Computed values

| Formula | Symmetry | Method | Wavelength of the reflectance dip [nm] | Reflectivity at the dip [%] |
|---|---|---|---|---|
| BiAlAsO$_6$ | P$\bar{3}$1c | r2SCAN | 690 | 10 |
| Sr$_2$ZnFeO$_6$ | Fm$\bar{3}$m | r²SCAN+U | 420 | 21 |
| Y3Zn4Ga4 | Immm | r2SCAN | 720 | 53 |
| Cs2RbAg2Br7 | I4/mmm | r²SCAN+rVV10 | 470 | 1 |
| Ru5GeSi4 | P4/mmm | r2SCAN | 660 | 40 |
| Co$_5$Si | Cmmm | r2SCAN | 480 | 49 |
| Co$_2$Pd | Fd$\bar{3}$m | r2SCAN | 740 | 50 |
| CaTi$_4$Ir$_5$ | P4/mmm | r2SCAN | 540 | 51 |
| CaAgAl$_3$ | I4mm | r2SCAN | 520 | 53 |
| Ir$_3$Ge$_7$ | Im$\bar{3}$m | r2SCAN | 620 | 47 |
| V$_5$CrRu$_2$ | I4/mmm | r2SCAN | 650 | 58 |
| La$_4$Ag$_2$ZnAl | R$\bar{3}$m | r2SCAN | 560 | 55 |
| Y5CTe4 | I4 | r²SCAN+rVV10 | 720 | 16 |
| W$_2$P$_3$ | C2/m | r2SCAN | 470 | 40 |
| CaAu$_2$SnGe | P4/nmm | r2SCAN | 600 | 40 |
| La$_2$Pd$_3$ZnP$_4$ | P$\bar{4}$m2 | r2SCAN | 660 | 41 |
| Ag$_2$NiO$_3$ | P$\bar{3}$m1 | r²SCAN+U | 460 | 6 |
| Sc$_3$Pd$_4$Ag | R$\bar{3}$m | r2SCAN | 460 | 31 |
| Ba2AuZn | P4/mmm | r2SCAN | 580 | 40 |
| CrCoNi$_2$ | I$\bar{4}$m2 | r2SCAN | 480 | 62 |
| Ti$_2$MnB$_2$ | P4/mbm | r2SCAN | 740 | 50 |
| Zr4N5 | C2/m | r2SCAN | 600 | 14 |
| Sc6Rh5Ir | Cmmm | r2SCAN | 420 | 27 |
| Ca2Ni2Au | Immm | r2SCAN | 630 | 50 |
| Pr$_4$As$_3$ | I$\bar{4}$3d | r²SCAN+rVV10 | 470 | 33 |
| Mn$_6$FePt | P4/mmm | r2SCAN | 480 | 51 |
| LaIr$_3$Pd$_2$ | P6/mmm | r2SCAN | 400 | 53 |
| Ca$_2$Zn$_3$AlGe$_4$ | P$\bar{4}$m2 | r2SCAN | 700 | 47 |
| CaCuMg6O8 | P4/mmm | r²SCAN+U | 700 | 5 |
| NiPtZnAl | F$\bar{4}$3m | r2SCAN | 540 | 42 |
| Mg$_2$Hg | Pnma | r2SCAN | 720 | 75 |
| Zn$_2$Al | I4/mmm | r2SCAN | 580 | 73 |